Computed values

[PBEsol on HSE06 bands+SOC] KGeP (P3m1, No. 156): 300 K electron mobility averaged over x, y and z = 184.5 cm² V⁻¹ s⁻¹, mobility of electrons within the basal plane at T = 300 K = 224.5 cm² V⁻¹ s⁻¹, electron mobility (∥ c, 300 K) = 104.4 cm² V⁻¹ s⁻¹, μp at 300 K (isotropic average) = 69.48 cm² V⁻¹ s⁻¹, hole mobility perpendicular to the c axis at 300 K = 20.57 cm² V⁻¹ s⁻¹, 300 K hole mobility along the crystallographic c axis = 167.3 cm² V⁻¹ s⁻¹
[GFN1-xTB (tight binding)] Sn₂Ge₅C (Cmm2, No. 35), +0.8% biaxial strain in the (100) plane: E_strain = 1.083 meV atom⁻¹, mean in-plane stress (negative in compression) = 0.777 GPa
[hybrid DFT (HSE06)] Zn₂HgMg₃S₂Se₄ (P1, No. 1) (remark: doubtful): hole effective mass mh* harmonically averaged over directions = 0.455 mₑ
[AM05] KSe (P63/mmc): volume = 35 Å^3/atom